Simulation summary

formula; symmetry; functional; result
MgCu4Sn-type LaMgNi4; -; r²SCAN; "La atomic magnetic moment μ(La) -0.05 μ_B; Ni atomic magnetic moment μ(Ni) 0.24 μ_B"
CaNbVIr2; I-4m2; r²SCAN; "4d-projected electron count per Nb site in the occupied bands 4.4; occupied Nb 4d band centre relative to EF -3.00 eV; 3d-projected electron count per V site in the occupied bands 3.9; occupied V 3d band centre relative to EF -2.20 eV; 5d-projected electron count per Ir site in the occupied bands 8.0; occupied Ir 5d band centre relative to EF -3.66 eV"
Li2BaZrF8; I-4, No. 82; r²SCAN; formation energy -3.8 eV/atom
ScCu6Ga6; Immm, No. 71; r²SCAN; ρλ figure of merit along the worst transport axis 16.9 ×10⁻¹⁶ Ω m²
Pd12Cu3Au; P4/mmm, No. 123; r²SCAN; N(EF) with SOC 1.18 per eV per atom
Rb3SI; Pnma, No. 62; r2SCAN+rVV10; formation energy -1.4 eV/atom
CuAuAl2Se4; I-42m, No. 121; r²SCAN; "me* in the ab plane 0.12 mₑ; effective electron mass in the c direction 0.19 mₑ"
Rb2ICl; R-3m, No. 166; HSE06; "calculated Eg (direct) 4.88 eV; bandgap calculated with spin–orbit coupling (SOC) 4.54 eV; calculated spin-orbit-corrected direct band-gap energy 4.54 eV"
Mg3Pd20Si6; Fm-3m, No. 225; r²SCAN; formation energy -0.7 eV/atom
Ba2As2S5; Pca21, No. 29; r2SCAN+rVV10; "K/G 1.81; P-wave velocity VP 3.64 km/s; shear sound velocity 2.06 km/s; average sound velocity 2.29 km/s; Debye temp. 228 K; minimum lattice thermal conductivity κ_min 0.49 W/(m K)"
Y6RhBr10; P-1, No. 2; r2SCAN+rVV10; "effective density of states in the valence band at 300 K 5.1e+19 cm⁻³; splitting between the top valence band and the next same-spin band 0.18 eV; energy separation between the spin-up and spin-down valence-band maxima 0.07 eV"
La3RhO7; Cmcm, No. 63; HSE06; calculated Eg (direct) 1.24 eV
Mg14InGa; P4/mmm, No. 123; r²SCAN; "NN Mg–Ga separation 3.07 angstrom; nearest-neighbour spacing d(Mg–Mg) 3.09 angstrom; NN Mg–In separation 3.11 angstrom"
C20H20N2NiO10; P-1, No. 2; r2SCAN+rVV10; "mean atoms-in-molecules (AIM) basin volume for N 12.7 Å³; mean atoms-in-molecules (AIM) basin volume for H 4.2 Å³; mean atoms-in-molecules (AIM) basin volume for Ni 8.9 Å³; mean atoms-in-molecules (AIM) basin volume for C 9.3 Å³; mean atoms-in-molecules (AIM) basin volume for O 16.6 Å³"
C14H13PS; P21; r2SCAN+rVV10; "energy above hull (E_hull) 120 meV per atom; cohesive energy 5.03 eV/atom; density 1.38 g/cm³"
CsSmMgCl6; P312, No. 149; r2SCAN+rVV10; "electron density-of-states effective mass 3.5 mₑ; electron effective density of states (Nc) at 300 K 1.7e+20 cm⁻³; energy separation to the next conduction band 0.14 eV; hole effective mass mh* 6.3 mₑ; effective hole mass for density of states calculations 14 mₑ; effective density of states in the valence band at 300 K 1.3e+21 cm⁻³"
La6NSe3S2; C2/m; r2SCAN+rVV10; "PDOS(EF) of lanthanum 5d orbitals per eV per atom of La 0.61; PDOS(EF) of lanthanum 4f orbitals per eV per atom of La 0.12; PDOS(EF) of nitrogen 2p orbitals per eV per atom of N 0.038; PDOS(EF) of selenium 4p orbitals per eV per atom of Se 0.059; PDOS(EF) of sulfur 3p orbitals per eV per atom of S 0.042"
CaSnAs; P4/nmm, No. 129; r2SCAN+rVV10; "average net Bader charge per Ca atom 1.44 e; average net Bader charge per Sn atom 0.05 e; average net Bader charge per As atom -1.50 e"
Y3Fe2Ge3; Cmcm, No. 63; r²SCAN; "4d-projected electron count per Y site in the occupied bands 2.1; occupied Y 4d band centre relative to EF -2.20 eV; 3d-projected electron count per Fe site in the occupied bands 6.7; occupied Fe 3d band centre relative to EF -2.63 eV; 4s-projected electron count per Ge site in the occupied bands 1.4; occupied Ge 4s band centre relative to EF -8.92 eV"
TlEuMnS3; P21/m, No. 11; r²SCAN; V/N 24 Å³/atom
tetragonal ammonium dihydrogen phosphate; -; r2SCAN+SOC; "valence-band spin splitting 11 meV; spin splitting ΔCB 0.00 meV"
CaZn4Ga3; P4/mmm, No. 123; r²SCAN; "dip position in the reflection spectrum 580 nm; reflectivity at the bottom of the spectral dip 42 %"
LaY2Ru; Pnma; r²SCAN; "5d-projected electron count per La site in the occupied bands 2.4; occupied La 5d band centre relative to EF -1.74 eV; 4f-projected electron count per La site in the occupied bands 0.2; occupied La 4f band centre relative to EF -1.70 eV; 4d-projected electron count per Y site in the occupied bands 1.9; occupied Y 4d band centre relative to EF -1.40 eV"
CsAg2AuTe2; C2/m, No. 12; r2SCAN+rVV10; "energy above hull (E_hull) 34 meV per atom; cohesive energy 3.08 eV/atom; density 7.47 g/cm³; ΔHf (incl. SOC) -0.417 eV/atom"
Sc2ON; C2/c, No. 15; r²SCAN; "NN Sc–N separation 2.19 angstrom; NN Sc–O separation 2.24 angstrom"
phosphorus oxynitride; P1, No. 1; r²SCAN; "energy above hull (E_hull) 17 meV per atom; cohesive energy 4.94 eV/atom; density 2.71 g/cm³"
FePd5Zn2; Pbam, No. 55; r²SCAN; V/N 14 Å³/atom
HoWO4Cl; C2/m, No. 12; r²SCAN; "NN W–O separation 1.75 angstrom; NN Ho–O separation 2.26 angstrom; NN Ho–Cl separation 2.70 angstrom"
V6O11F; P1, No. 1; r2SCAN+U; "effective mass of electrons at an angle of 2° to the crystallographic b axis 1.0 mₑ; CB effective mass me* at 3° from the a* direction 3.4 mₑ; electron effective mass at 3° from the normal to the ab plane 37 mₑ"
Rb2ZnPdF6; Fm-3m, No. 225; r2SCAN shifted to the HSE06 gap; "n(0) 1.61; electronic part of the relative permittivity (εel) 2.60; RI at 589 nm 1.64; Abbe no. 25; direct absorption edge (α = 1 μm⁻¹) 3.73 eV; calculated absorption onset energy minus bandgap 0.44 eV"
LiEuPd2As2; P-3m1, No. 164; r²SCAN; largest sphere-integrated spin magnetic moment 6.72 μ_B
Sr4Pt; Cmce, No. 64; r2SCAN+rVV10; "shear modulus of elasticity 9.7 GPa; Young's modulus of elasticity 24.5 GPa; Poisson's ratio σ 0.27; density 4.02 g/cm³; B 17.3 GPa; A^U 0.48"